r²SCAN+rVV10 predicts that amorphous SiC₈.₃N₀.₇ (density 3.096 g/cm³) (remark: a learned potential made the glass; the glass is under strong stress; this method failed its lab check; its conductivities tend to be low) has a vibrational thermal conductivity at 100 K in the Allen–Feldman model of 0.428 W/m·K, a vibrational thermal conductivity at 150 K in the Allen–Feldman model of 0.790 W/m·K, a vibrational thermal conductivity at 200 K in the Allen–Feldman model of 1.14 W/m·K, a vibrational thermal conductivity at 250 K in the Allen–Feldman model of 1.46 W/m·K, a vibrational thermal conductivity at 400 K in the Allen–Feldman model of 2.11 W/m·K and a vibrational thermal conductivity at 500 K in the Allen–Feldman model of 2.36 W/m·K.
r²SCAN+rVV10 gives amorphous (Hf₀.₆₈Si₀.₃₂)O₂ (remark: a learned potential made the glass; this method failed its lab check; its conductivities tend to be low) a vibrational thermal conductivity at 600 K in the Allen–Feldman model of 0.818 W/m·K.
r²SCAN+rVV10 gives amorphous Sn-Si-W-O (cation ratio Sn:Si:W = 57:29:14) (remark: a learned potential made the glass; this method failed its lab check; its conductivities tend to be low) a vibrational thermal conductivity at 600 K in the Allen–Feldman model of 0.644 W/m·K.
r²SCAN+rVV10 predicts that amorphous tin-germanium-sulfur (12 at.% Sn, 35 at.% Ge and 53 at.% S) (remark: a learned potential made the glass; this method failed its lab check; its conductivities tend to be low) has a vibrational thermal conductivity at 100 K in the Allen–Feldman model of 0.186 W/m·K, a vibrational thermal conductivity at 150 K in the Allen–Feldman model of 0.208 W/m·K, a vibrational thermal conductivity at 200 K in the Allen–Feldman model of 0.219 W/m·K, a vibrational thermal conductivity at 250 K in the Allen–Feldman model of 0.225 W/m·K, a vibrational thermal conductivity at 400 K in the Allen–Feldman model of 0.233 W/m·K and a vibrational thermal conductivity at 500 K in the Allen–Feldman model of 0.234 W/m·K.
r²SCAN+rVV10 predicts that amorphous Ge30Te43Se27 (remark: a learned potential made the glass; this method failed its lab check; its conductivities tend to be low) has a vibrational thermal conductivity at 600 K in the Allen–Feldman model of 0.131 W/m·K.
r²SCAN+rVV10 predicts that amorphous Sb16Te64Se20 (remark: a learned potential made the glass; this method failed its lab check; its conductivities tend to be low) has a vibrational thermal conductivity at 600 K in the Allen–Feldman model of 0.152 W/m·K.
r²SCAN+rVV10 predicts that amorphous Si-Mg-Sr-O (cation ratio Si:Mg:Sr = 53:31:16) (remark: a learned potential made the glass; this method failed its lab check; its conductivities tend to be low) has a vibrational thermal conductivity at 600 K in the Allen–Feldman model of 0.980 W/m·K.
r²SCAN+rVV10 gives amorphous Si₃₀.₄Ca₇.₂Al₄.₆O₂₃.₇N₃₄.₁ (remark: a learned potential made the glass; this method failed its lab check; its conductivities tend to be low) a vibrational thermal conductivity at 600 K in the Allen–Feldman model of 1.35 W/m·K.
r²SCAN+rVV10 predicts that amorphous Hf-Ti-Y-O (cation ratio Hf:Ti:Y = 59:29:12) (remark: a learned potential made the glass; this method failed its lab check; its conductivities tend to be low) has a vibrational thermal conductivity at 100 K in the Allen–Feldman model of 0.400 W/m·K, a vibrational thermal conductivity at 150 K in the Allen–Feldman model of 0.571 W/m·K, a vibrational thermal conductivity at 200 K in the Allen–Feldman model of 0.703 W/m·K, a vibrational thermal conductivity at 250 K in the Allen–Feldman model of 0.801 W/m·K, a vibrational thermal conductivity at 400 K in the Allen–Feldman model of 0.959 W/m·K and a vibrational thermal conductivity at 500 K in the Allen–Feldman model of 1.01 W/m·K.
r²SCAN+rVV10 gives amorphous Ti/Al-doped SiO₂ (7 cation % Ti and 5 cation % Al) (remark: a learned potential made the glass; this method failed its lab check; its conductivities tend to be low) a vibrational thermal conductivity at 100 K in the Allen–Feldman model of 0.467 W/m·K, a vibrational thermal conductivity at 150 K in the Allen–Feldman model of 0.647 W/m·K, a vibrational thermal conductivity at 200 K in the Allen–Feldman model of 0.771 W/m·K, a vibrational thermal conductivity at 250 K in the Allen–Feldman model of 0.860 W/m·K, a vibrational thermal conductivity at 400 K in the Allen–Feldman model of 1.02 W/m·K and a vibrational thermal conductivity at 500 K in the Allen–Feldman model of 1.08 W/m·K.
r²SCAN+rVV10 gives amorphous Ta-Al-Bi-O (cation ratio Ta:Al:Bi = 59:28:13) (remark: a learned potential made the glass; this method failed its lab check; its conductivities tend to be low) a vibrational thermal conductivity at 600 K in the Allen–Feldman model of 0.761 W/m·K.
r²SCAN+rVV10 gives amorphous tin-selenium (6 at.% Sn and 94 at.% Se) (remark: a learned potential made the glass; this method failed its lab check; its conductivities tend to be low) a vibrational thermal conductivity at 600 K in the Allen–Feldman model of 0.129 W/m·K.
r²SCAN+rVV10 gives amorphous As9S85Se6 (remark: a learned potential made the glass; this method failed its lab check; its conductivities tend to be low) a vibrational thermal conductivity at 600 K in the Allen–Feldman model of 0.158 W/m·K.
r²SCAN+rVV10 predicts that amorphous Si₃₃.₅Mg₃.₇O₄₇.₁N₁₅.₇ (remark: a learned potential made the glass; this method failed its lab check; its conductivities tend to be low) has a vibrational thermal conductivity at 100 K in the Allen–Feldman model of 0.441 W/m·K, a vibrational thermal conductivity at 150 K in the Allen–Feldman model of 0.645 W/m·K, a vibrational thermal conductivity at 200 K in the Allen–Feldman model of 0.792 W/m·K, a vibrational thermal conductivity at 250 K in the Allen–Feldman model of 0.899 W/m·K, a vibrational thermal conductivity at 400 K in the Allen–Feldman model of 1.09 W/m·K and a vibrational thermal conductivity at 500 K in the Allen–Feldman model of 1.16 W/m·K.
r²SCAN+rVV10 predicts that amorphous Zn-Ga-O (cation ratio Zn:Ga = 60:40) (remark: a learned potential made the glass; this method failed its lab check; its conductivities tend to be low) has a vibrational thermal conductivity at 100 K in the Allen–Feldman model of 0.467 W/m·K, a vibrational thermal conductivity at 150 K in the Allen–Feldman model of 0.596 W/m·K, a vibrational thermal conductivity at 200 K in the Allen–Feldman model of 0.679 W/m·K, a vibrational thermal conductivity at 250 K in the Allen–Feldman model of 0.735 W/m·K, a vibrational thermal conductivity at 400 K in the Allen–Feldman model of 0.821 W/m·K and a vibrational thermal conductivity at 500 K in the Allen–Feldman model of 0.846 W/m·K.
r²SCAN+rVV10 gives amorphous Hf51Si24Y19La6 oxide (remark: a learned potential made the glass; this method failed its lab check; its conductivities tend to be low) a vibrational thermal conductivity at 600 K in the Allen–Feldman model of 0.852 W/m·K.
r²SCAN+rVV10 gives amorphous SbSe₃ (remark: a learned potential made the glass; this method failed its lab check; its conductivities tend to be low) a vibrational thermal conductivity at 100 K in the Allen–Feldman model of 0.139 W/m·K, a vibrational thermal conductivity at 150 K in the Allen–Feldman model of 0.146 W/m·K, a vibrational thermal conductivity at 200 K in the Allen–Feldman model of 0.148 W/m·K, a vibrational thermal conductivity at 250 K in the Allen–Feldman model of 0.150 W/m·K, a vibrational thermal conductivity at 400 K in the Allen–Feldman model of 0.151 W/m·K and a vibrational thermal conductivity at 500 K in the Allen–Feldman model of 0.152 W/m·K.
r²SCAN+rVV10 predicts that amorphous silver-germanium-antimony-tellurium (13 at.% Ag, 19 at.% Ge, 38 at.% Sb and 30 at.% Te) (remark: a learned potential made the glass; this method failed its lab check; its conductivities tend to be low) has a vibrational thermal conductivity at 600 K in the Allen–Feldman model of 0.170 W/m·K.
r²SCAN+rVV10 predicts that amorphous Si₂₉.₆Mg₇O₅₇.₇N₅.₇ (remark: a learned potential made the glass; this method failed its lab check; its conductivities tend to be low) has a vibrational thermal conductivity at 100 K in the Allen–Feldman model of 0.479 W/m·K, a vibrational thermal conductivity at 150 K in the Allen–Feldman model of 0.688 W/m·K, a vibrational thermal conductivity at 200 K in the Allen–Feldman model of 0.834 W/m·K, a vibrational thermal conductivity at 250 K in the Allen–Feldman model of 0.939 W/m·K, a vibrational thermal conductivity at 400 K in the Allen–Feldman model of 1.12 W/m·K and a vibrational thermal conductivity at 500 K in the Allen–Feldman model of 1.19 W/m·K.
r²SCAN+rVV10 gives amorphous Al-doped SiO₂ (12 cation % Al) (remark: a learned potential made the glass; the cells have voids; this method failed its lab check; its conductivities tend to be low) a vibrational thermal conductivity at 600 K in the Allen–Feldman model of 1.14 W/m·K.
r²SCAN+rVV10 predicts that amorphous germanium-tellurium-selenium (28 at.% Ge, 48 at.% Te and 24 at.% Se) (remark: a learned potential made the glass; this method failed its lab check; its conductivities tend to be low) has a vibrational thermal conductivity at 600 K in the Allen–Feldman model of 0.131 W/m·K.
r²SCAN+rVV10 predicts that amorphous germanium-arsenic-tellurium-selenium (24 at.% Ge, 30 at.% As, 26 at.% Te and 20 at.% Se) (remark: a learned potential made the glass; this method failed its lab check; its conductivities tend to be low) has a vibrational thermal conductivity at 100 K in the Allen–Feldman model of 0.133 W/m·K, a vibrational thermal conductivity at 150 K in the Allen–Feldman model of 0.141 W/m·K, a vibrational thermal conductivity at 200 K in the Allen–Feldman model of 0.143 W/m·K, a vibrational thermal conductivity at 250 K in the Allen–Feldman model of 0.145 W/m·K, a vibrational thermal conductivity at 400 K in the Allen–Feldman model of 0.147 W/m·K and a vibrational thermal conductivity at 500 K in the Allen–Feldman model of 0.147 W/m·K.
r²SCAN+rVV10 predicts that amorphous Si₂₆.₄La₁₃O₃₆.₉N₂₃.₆ (remark: a learned potential made the glass; this method failed its lab check; its conductivities tend to be low) has a vibrational thermal conductivity at 100 K in the Allen–Feldman model of 0.337 W/m·K, a vibrational thermal conductivity at 150 K in the Allen–Feldman model of 0.475 W/m·K, a vibrational thermal conductivity at 200 K in the Allen–Feldman model of 0.577 W/m·K, a vibrational thermal conductivity at 250 K in the Allen–Feldman model of 0.652 W/m·K, a vibrational thermal conductivity at 400 K in the Allen–Feldman model of 0.784 W/m·K and a vibrational thermal conductivity at 500 K in the Allen–Feldman model of 0.831 W/m·K.
r²SCAN+rVV10 gives amorphous Si74N17H9 at 2.413 g/cm³ (remark: a learned potential made the glass; this method failed its lab check; its conductivities tend to be low) a vibrational thermal conductivity at 100 K in the Allen–Feldman model of 0.409 W/m·K, a vibrational thermal conductivity at 150 K in the Allen–Feldman model of 0.551 W/m·K, a vibrational thermal conductivity at 200 K in the Allen–Feldman model of 0.635 W/m·K, a vibrational thermal conductivity at 250 K in the Allen–Feldman model of 0.687 W/m·K, a vibrational thermal conductivity at 400 K in the Allen–Feldman model of 0.757 W/m·K and a vibrational thermal conductivity at 500 K in the Allen–Feldman model of 0.776 W/m·K.
r²SCAN+rVV10 gives amorphous Si-Mg-O (cation ratio Si:Mg = 56:44) (remark: a learned potential made the glass; this method failed its lab check; its conductivities tend to be low) a vibrational thermal conductivity at 600 K in the Allen–Feldman model of 1.27 W/m·K.
r²SCAN+rVV10 predicts that amorphous indium-arsenic-tellurium (12 at.% In, 26 at.% As and 62 at.% Te) (remark: a learned potential made the glass; this method failed its lab check; its conductivities tend to be low) has a vibrational thermal conductivity at 600 K in the Allen–Feldman model of 0.136 W/m·K.
r²SCAN+rVV10 gives amorphous Si88P12 oxide (remark: a learned potential made the glass; this method failed its lab check; its conductivities tend to be low) a vibrational thermal conductivity at 600 K in the Allen–Feldman model of 1.14 W/m·K.
r²SCAN+rVV10 gives amorphous Zr₁₇.₅Al₁₁.₅Hf₄.₁Y₄.₁O₅₅.₃N₇.₅ (remark: a learned potential made the glass; this method failed its lab check; its conductivities tend to be low) a vibrational thermal conductivity at 100 K in the Allen–Feldman model of 0.459 W/m·K, a vibrational thermal conductivity at 150 K in the Allen–Feldman model of 0.659 W/m·K, a vibrational thermal conductivity at 200 K in the Allen–Feldman model of 0.807 W/m·K, a vibrational thermal conductivity at 250 K in the Allen–Feldman model of 0.915 W/m·K, a vibrational thermal conductivity at 400 K in the Allen–Feldman model of 1.09 W/m·K and a vibrational thermal conductivity at 500 K in the Allen–Feldman model of 1.14 W/m·K.
r²SCAN+rVV10 gives amorphous As26Se46Te28 (remark: a learned potential made the glass; this method failed its lab check; its conductivities tend to be low) a vibrational thermal conductivity at 100 K in the Allen–Feldman model of 0.131 W/m·K, a vibrational thermal conductivity at 150 K in the Allen–Feldman model of 0.137 W/m·K, a vibrational thermal conductivity at 200 K in the Allen–Feldman model of 0.139 W/m·K, a vibrational thermal conductivity at 250 K in the Allen–Feldman model of 0.140 W/m·K, a vibrational thermal conductivity at 400 K in the Allen–Feldman model of 0.141 W/m·K and a vibrational thermal conductivity at 500 K in the Allen–Feldman model of 0.142 W/m·K.
r²SCAN+rVV10 gives amorphous Hf90La5Ta5 oxide (remark: a learned potential made the glass; this method failed its lab check; its conductivities tend to be low) a vibrational thermal conductivity at 600 K in the Allen–Feldman model of 0.972 W/m·K.
r²SCAN+rVV10 predicts that amorphous Si71P18Li11 oxide (remark: a learned potential made the glass; this method failed its lab check; its conductivities tend to be low) has a vibrational thermal conductivity at 100 K in the Allen–Feldman model of 0.411 W/m·K, a vibrational thermal conductivity at 150 K in the Allen–Feldman model of 0.567 W/m·K, a vibrational thermal conductivity at 200 K in the Allen–Feldman model of 0.679 W/m·K, a vibrational thermal conductivity at 250 K in the Allen–Feldman model of 0.760 W/m·K, a vibrational thermal conductivity at 400 K in the Allen–Feldman model of 0.909 W/m·K and a vibrational thermal conductivity at 500 K in the Allen–Feldman model of 0.963 W/m·K.
r²SCAN+rVV10 gives amorphous Zn2SnO4 (remark: a learned potential made the glass; this method failed its lab check; its conductivities tend to be low) a vibrational thermal conductivity at 100 K in the Allen–Feldman model of 0.461 W/m·K, a vibrational thermal conductivity at 150 K in the Allen–Feldman model of 0.601 W/m·K, a vibrational thermal conductivity at 200 K in the Allen–Feldman model of 0.695 W/m·K, a vibrational thermal conductivity at 250 K in the Allen–Feldman model of 0.760 W/m·K, a vibrational thermal conductivity at 400 K in the Allen–Feldman model of 0.859 W/m·K and a vibrational thermal conductivity at 500 K in the Allen–Feldman model of 0.888 W/m·K.